DFT results

| Compound | Symmetry | Case | Functional | Result |
|---|---|---|---|---|
| monoclinic AlGa3S4Te2 | Cm | - | r²SCAN | volume per atom 26.0 Å³/atom |
| LuTaN2O | Ima2 | on the lattice of LaTaN2O | optB86b-vdW | calculated minimum direct band gap 1.866 eV |